Calculated properties

titanium(III) nitride (TiN) (P63/mmc, No. 194), starting prototype: wurtzite by MS-PBEl → resistivity times mean free path, ρλ (in the basal plane) 9.717 10⁻¹⁶ Ω m², resistivity times mean free path, ρλ (along c) 7.248 10⁻¹⁶ Ω m², energy relative to the rocksalt structure 135.7 meV/atom
BaSrAuGa (R3m) by vdW-DF3-opt1 → density of states within about 0.2 eV of the Fermi level 0.812 states/eV per atom, mean Fermi velocity 2.717 10⁵ m/s
YO2 (C2/m, No. 12) by HSE06+BSE → binding energy of the lowest direct exciton 2.095 eV, energy of the lowest bright exciton 3.892 eV, refractive index at 589 nm with excitons 2.070
Sr2YNbO6 (C2/m) by GGA-PBEsol → mean electron effective mass 0.78 m_e
LaNiAl (P4/nmm) by GGA-PBEsol → theoretical band gap 0.00 eV; vs experiment: LaNiAl (phase not stated): band gap 0 eV (a metal, no gap)
BaPt2As (I-42d, No. 122), under uniaxial strain of -3% in the [110] direction by OFR2 → energy relative to the unstrained cell 2.720 meV/atom, uniaxial stress, positive in tension -1.037 GPa
Mo4Al3 (P6/mmm, No. 191), lattice fixed to that of Nb4Al3 by r²SCAN (remark: doubtful: the average over energy may be far from the value at the Fermi level itself, and can even change the other way) → density of states within about 0.2 eV of the Fermi level 0.697 states/eV per atom
MnHgCl2 (C2/m), +0.8% biaxial strain in the (010) plane by LDA → largest spin moment on one atom 4.224 μB
HfZrSe10 (Amm2, No. 38) by revTPSS (remark: doubtful: it includes the strain energy of another functional's geometry) → energy of mixing from ZrSe5 and HfSe5 in the Cmcm structure 0.106 meV/atom
Hf2MnRh (P4/mmm, No. 123), under uniaxial strain of -0.8% in the [110] direction by HSE06 → density of states within about 0.2 eV of the Fermi level 0.212 states/eV per atom, mean Fermi velocity 4.676 10⁵ m/s, energy relative to the unstrained cell 0.844 meV/atom, uniaxial stress, positive in tension -1.974 GPa
AgHg2InS4 (I-42m, No. 121), under uniaxial strain of +2% in the [001] direction by r2SCANh → volume 25.2 Å³/atom
TiW (P4/nmm, No. 129) by GGA-PBEsol (remark: without LO-TO splitting) → highest zone-center phonon frequency 275 cm-1